{"formula": "aluminum- and cerium-doped Pca2_1 ZrO2 with the two dopants on 6.25% and 3.12% of the cation sites respectively and 1.56% of the O sites vacant for charge compensation", "case": "σ = 0, single SQS configuration, Zr29Al2CeO63", "xc": "r2SCAN+rVV10", "remark": "not checked against measurements", "mean optical permittivity": 5.02}
{"formula": "methyl-terminated amorphous SiO2 with residual OH (2.8 Si-CH3 and 1.4 OH per nm²), a model of SiOCH", "case": "reaction C8H18O3P* + H2 → OctPO3H2 + H* at a full inhibitor layer of octylphosphonic acid (bound by OctPO3H2 + OH* → PC8H18O3* + H2O; 0.7 per nm²), 1.45 nm² surface unit cell, gas-phase pressure of 10 Pa", "xc": "transition-state theory on HSE06-D3(BJ)//r2SCAN+rVV10", "remark": "r2SCAN+rVV10 missed its lab check on layers' densities and losses; crowded by its periodic images; one patch of a glass that a learned potential made; the slab may have a lower form", "Arrhenius activation energy of the reaction from the adsorbed state (250 °C) [eV]": 1.49, "log10 of the rate constant of the reaction from the adsorbed state in s⁻¹ (250 °C)": -3.7, "log10 of the reverse rate constant in s⁻¹ (250 °C)": 8.4, "log10 of the reaction probability per collision (250 °C)": -15.9}
{"formula": "gaseous GeCpMe3", "case": "name: (cyclopentadienyl)trimethylgermane", "xc": "ωB97M-V//ωB97X-D3(BJ)", "remark": "not checked against measurements; spin-contaminated; the ion is at best metastable", "anion vertical detachment energy (the anion is in loosely held pieces) [eV]": 1.89}
{"formula": "Si0.5Ge0.5(100)(2×1) surface with one hydrogen atom bonded to each end of every dimer", "case": "surface Ge atom (bonded to H and 2 Ge, and to Cl of the adsorbate; level with the adsorbate-free surface's top heavy atom) beside reacted SOCl2 (split into ClOS (on Si) and Cl (on Ge)), surface concentration Γ = 0.82 nm⁻²", "xc": "PBEsol ΔSCF on r2SCAN+rVV10 geometries", "remark": "its lab check passed, but had no case like this; one random arrangement of the alloy; a 3p hole stands in for the 3d one; other products may be lower", "core-level Ge 3d5/2 binding energy (from the vacuum level of the adsorbate-free surface, calibrated to one measured line) [eV]": 34.47, "core-level Ge 3d5/2 binding-energy shift (relative to the substrate's own line) [eV]": 0.78}
{"formula": "reaction 1/2 IrSi(s) + Ir(CH2CHCH2)3(g) → 1/2 Ir3Si(s) + 21/4 C(s) + 15/4 CH4(g)", "xc": "r2SCAN+rVV10//rev-vdW-DF2", "remark": "this method missed its lab check, putting depositions too far uphill", "electronic reaction energy [eV]": -5.81, "reaction free energy with each gas at 1 bar (200 °C) [eV]": -7.53, "reaction free energy with each gas at 1 bar (300 °C) [eV]": -7.85, "reaction free energy with each gas at 1 bar (400 °C) [eV]": -8.16}
{"formula": "Ni2Al3", "sg": "P-3m1, no. 164", "case": "carbon interstitial defect", "xc": "RPBE + defect scattering theory", "remark": "not checked against measurements", "residual resistivity in the dilute limit (averaged over directions) [μΩ cm per at.%]": 28.7}
{"formula": "LuIr3B2", "sg": "P6/mmm, no. 191", "xc": "RPBE + Boltzmann transport", "remark": "the same calculation in r2SCAN missed its lab check; the phonons aren't converged; the lattice has imaginary phonons at 295 K in one or more functionals; the mean free path is too short for Boltzmann transport to be reliable", "electron mean free path at 295 K, as ρλ over the phonon-limited resistivity (along a) [nm]": 2.44, "electron mean free path at 295 K, as ρλ over the phonon-limited resistivity (along c) [nm]": 2.75, "current-weighted electron mean free path at 295 K (along a) [nm]": 3.31, "current-weighted electron mean free path at 295 K (along c) [nm]": 3.58}
{"formula": "Ta-doped 2H-WS2 (P63/mmc) with 4.17% of W sites substituted (7.7×10²⁰ cm⁻³)", "case": "layered bulk, periodic dopants (q = 0), undoped r2SCAN+rVV10 cell, w/o SOC", "xc": "HSE06 on r2SCAN+rVV10 geometries", "remark": "this method missed its lab check", "calculated change in the band gap (undoped host with as many holes in jellium) [eV]": -0.039, "optical effective mass (undoped host with as many holes in jellium) [m_e]": 0.720, "unscreened plasma energy (undoped host with as many holes in jellium) [eV]": 1.21}
{"formula": "amorphous InGaZnO4", "case": "Zn atom (bonded to 5 O; 3.45 Å from the defect) at interstitial H (charge -1; as a hydroxyl; nearest metals Ga at 2.4 Å, Ga at 2.5 Å, Zn at 2.8 Å, Ga at 2.9 Å and Ga at 3.1 Å)", "xc": "HSE06 on r2SCAN geometries", "remark": "such values missed their lab check; a learned potential made the glass; metals trap two of the electrons, and in HSE06 such forms are almost never as stable as charge +1", "quadrupole coupling C_Q of ⁶⁷Zn [MHz]": 23.8}
{"formula": "Zn+Zr co-substituted GaN in the zinc blende structure (cation site fractions: Zn 25%, Zr 25%)", "case": "σ = 0, single SQS configuration, Ga24Zn12Zr12N48", "xc": "DFT (LDA)", "remark": "not checked against measurements", "lattice constant a [Å]": 4.590}
{"formula": "MoCl⁻ + Br dissociation channel of electron attachment to an isolated MoClBr molecule", "xc": "r2SCAN-D4//ωB97X-D3(BJ)", "remark": "not checked against measurements; a ground state's spin is unsure", "thermochemical threshold energy at 0 K [eV]": 2.21}
{"formula": "zinc-blende AlAs", "sg": "F-43m", "case": "Nb on Al's site", "xc": "hybrid DFT (HSE06)", "zero phonon line (electron capture at charge +1) [eV]": 1.40, "relaxation energy (electron capture at charge +1) [eV]": 0.16, "mean phonon energy (electron capture at charge +1) [meV]": 39, "lower bound on the Huang Rhys factor (electron capture at charge +1)": 4.1, "classical barrier to nonradiative capture (electron capture at charge +1) [eV]": 2.40, "emission peak if radiative (electron capture at charge +1) [eV]": 1.24}
{"formula": "amorphous In-Ga-Zn oxide (In:Ga:Zn = 1:3:6)", "case": "O atom (bonded to 1 In, 1 Ga and 2 Zn; 3.00 Å from the defect) at an O vacancy (charge 0; the missing O was bonded to 1 Ga and 2 Zn; nearest metals Ga at 1.5 Å, Zn at 1.6 Å, Zn at 2.6 Å, Ga at 2.9 Å and Zn at 3.7 Å)", "xc": "LAK on r2SCAN geometries", "remark": "such values missed their lab check; a learned potential made the glass; includes a lasting rearrangement of the glass", "quadrupole coupling C_Q of ¹⁷O [MHz]": 4.19}
{"formula": "polar o-Hf0.5Zr0.5O2 with 6.25% of the cations replaced by Ti", "case": "Hf15Zr15Ti2O64 SQS supercell, one configuration, matched to the polar phase's (001) plane at +3% biaxial strain, own lowest-energy orientation", "xc": "r2SCAN+rVV10", "volume per cation site [Å³]": 34.52, "mean in-plane stress (positive if tensile) [GPa]": 7.3}
{"formula": "a free-standing (101) film of 12 cation layers cut from polar orthorhombic (Pca21) ZrO2", "case": "polar axis c, with 1 × (F⁻ added on the positive face and O replaced by F on the negative face) per 37 Å² cell", "xc": "LDA on r2SCAN+rVV10 geometries", "remark": "not checked against measurements", "surface energy (mean of both faces, relative to the crystal and free HF and H2O at 0 K) [J/m2]": 1.15, "energy relative to the bulk monoclinic (P21/c) phase and free HF and H2O at 0 K [meV per cation]": 262.5, "energy of the crystal that it was cut from relative to the bulk monoclinic (P21/c) phase [meV per cation]": 40.1, "vacuum level at the polarization's positive face minus that at its negative face [eV]": -0.53}
{"formula": "isolated neutral S–Re diatomic system", "case": "lowest electronic state found, relative to the separated-atom limit", "xc": "scalar-relativistic Hartree-Fock", "remark": "not checked against measurements; lacks spin-orbit coupling, which matters here", "interaction energy (1.6 Å apart) [eV]": 7.511, "interaction energy (1.8 Å apart) [eV]": 1.154, "interaction energy (2 Å apart) [eV]": -1.148}
{"formula": "surface reaction cyclo[CCCHCHCHCHCHCH](ads) → CHCHCHCHCCCHCH(ads) on IrSi(011) with Si termination (b < a < c setting)", "xc": "rev-vdW-DF2", "C-C distance in the transition state (breaking bond) [Å]": 2.03, "magnitude of the transition state's imaginary frequency (rigid slab) [cm-1]": 396, "net Bader charge on the adsorbate in the transition state [e]": -1.55, "zero-point correction to the forward barrier [eV]": -0.06}
{"formula": "hydroxylated h-La2O3(0001) with 10.0 OH nm⁻²", "case": "C atom (in C3H9Si; bonded to 3 H and Si; one of 3 alike) of the adsorbed product of the step O-H* + SiMe3(NMe2) → O-SiMe3* + HNMe2, surface concentration Γ = 0.83 nm⁻²", "xc": "PBEsol ΔSCF on r2SCAN+rVV10 geometries", "remark": "not checked against measurements; one of several forms of this termination; the surface is metastable, as it has a lower form; the product may have lower forms; a little less sure, as it converged slowly", "core-level C 1s binding-energy shift (relative to C bonded to 3 H and Si in gaseous SiMe3(NMe2)) [eV]": -1.61}
{"formula": "adsorbed hafnium atom on the Al-terminated (001) facet of Al3Hf in the D0_22 phase", "case": "surface atoms displaced to the lowest-energy structure found in the as-cut cell", "xc": "RPBE", "remark": "not checked against measurements; its lowest form is Hf on Al's site plus Al adatom", "effective formation energy (against the bulk, stoichiometric crystal at 300 °C) [eV]": 0.72}
{"formula": "bare (0001) face of ruthenium", "case": "tetrakis(ethylmethylamido)hafnium adsorbed on a full inhibitor layer of (dimethylamino)trimethylsilane (bound by SiMe3(NMe2) → SiC5H14N* + ½ H2; 1.9 per nm²), 1.57 nm² surface unit cell, gas-phase pressure of 10 Pa", "xc": "transition-state theory on optB88-vdW//r2SCAN+rVV10", "remark": "not checked against measurements; with estimated vibrations", "log10 of the equilibrium fractional coverage by the intact molecule, ignoring reactions (250 °C)": -9.0}
{"formula": "pristine TiN (100) facet", "case": "C atom (bonded to 2 H, C and S) of intact adsorbed EtSH, surface concentration Γ = 0.86 nm⁻²", "xc": "PBEsol ΔSCF on r2SCAN+rVV10 geometries", "remark": "its lab check passed, but had no case like this; the hole is probably overscreened in this small cell", "core-level C 1s binding energy (from the Fermi level, calibrated to one measured line) [eV]": 286.44}
{"formula": "adlayer of Me-amd on Ru/Si-terminated CsCl-type RuSi(110)", "case": "1.7 nm² cell, Me-amd: N,N'-dimethylacetamidinate", "xc": "optB88-vdW//rev-vdW-DF2", "remark": "not checked against measurements; a forced packing, past saturation", "mean formation energy per adsorbate (4.1 per nm², against CH4(g), NH3(g) and H2(g)) [eV]": 3.69, "mean formation energy per adsorbate (4.7 per nm², against CH4(g), NH3(g) and H2(g)) [eV]": 4.46}
{"formula": "gas-phase reaction [Ge(NMe2)2]2 → 2 Ge(NMe2)2", "xc": "a collision-limit estimate on r2SCAN-D4//PBE0-D3(BJ)", "remark": "not checked against measurements", "log10 of an upper bound on the high-pressure rate constant in s⁻¹ (200 °C)": 11.6, "log10 of an upper bound on the high-pressure rate constant in s⁻¹ (300 °C)": 13.0}
{"formula": "amorphous In-Zn oxide (In:Zn = 1:1)", "case": "O atom (bonded to 3 In and 1 Zn; 3.00 Å from the defect) at an O vacancy holding two H (charge 0; as two H on metals; the missing O was bonded to 3 In and 1 Zn; nearest metals Zn at 1.9 Å, In at 2.1 Å, In at 2.2 Å, In at 2.7 Å and Zn at 3.2 Å)", "xc": "DFT (r2SCAN)", "remark": "not checked against measurements; a learned potential made the glass; with the core hole its sign may differ", "initial-state O 1s binding-energy shift (relative to its element's mean in the defect-free film) [eV]": 0.16, "initial-state O 1s binding-energy shift (relative to the same atom without the defect) [eV]": 0.17}